{"formula": "Y6NiIn2", "sg": "P-62m", "case": "neutral Y interstitial, 27-atom cell", "xc": "DFT-HSE06", "density of states within about 0.4 eV of the Fermi level [states/eV per atom]": 0.868}
{"formula": "Fe₇CoB₄", "sg": "No. 38", "case": "neutral Co-on-B antisite defect (Co_B), 36-atom simulation cell", "xc": "DFT-HSE06", "density of states within about 0.4 eV of the Fermi level [states/eV per atom]": 0.288, "spin polarisation near the Fermi level [%]": -28.72, "net spin moment of the cell [μB]": 61.33, "largest spin moment on one atom [μB]": 3.031}
{"formula": "Ta₅MoN₆", "sg": "No. 174", "xc": "DFT-r2SCAN", "density of states within about 0.4 eV of the Fermi level [states/eV per atom]": 0.282}
{"formula": "La₄Ag₆CuNi", "sg": "No. 42", "xc": "BLYP", "density of states within about 0.4 eV of the Fermi level [states/eV per atom]": 0.737}
{"formula": "orthorhombic WP₂", "case": "Li substituting for W (Li_W), 25% Li-doped", "xc": "DFT-r2SCAN", "density of states within about 0.4 eV of the Fermi level [states/eV per atom]": 0.237}
{"formula": "LaY₃Pd₁₂", "sg": "No. 123", "xc": "r²SCAN+SOC", "density of states within about 0.4 eV of the Fermi level [states/eV per atom]": 0.433}
{"formula": "D022 NbAl₃", "case": "Be substituting for Al (Be_Al) (site 1 of 2), 3.7% Be-doped", "xc": "AM05", "density of states within about 0.4 eV of the Fermi level [states/eV per atom]": 0.215}
{"formula": "Ti5Ta5Si6", "sg": "Amm2", "xc": "SCAN+rVV10", "density of states within about 0.4 eV of the Fermi level [states/eV per atom]": 0.668}
{"formula": "Si₇C", "sg": "No. 8", "case": "B substituting for C (B_C) (site 1 of 2), 16.7% B-doped", "xc": "DFT-HSE06", "density of states within about 0.4 eV of the Fermi level [states/eV per atom]": 0.076}
{"formula": "TiW₂Mo₄Al", "sg": "No. 166", "case": "neutral Al-on-Ti antisite defect (Al_Ti), 32-atom simulation cell", "xc": "DFT-HSE06", "density of states within about 0.4 eV of the Fermi level [states/eV per atom]": 0.695}
{"formula": "Hf2Ge", "sg": "I4/mcm", "case": "La substituting for Hf, 1 in 16", "xc": "DFT-HSE06", "density of states within about 0.4 eV of the Fermi level [states/eV per atom]": 0.357}
{"formula": "Ba2CuGeSi2", "sg": "Fmmm", "case": "neutral Cu vacancy, 24-atom cell", "xc": "HISS", "density of states within about 0.4 eV of the Fermi level [states/eV per atom]": 0.249}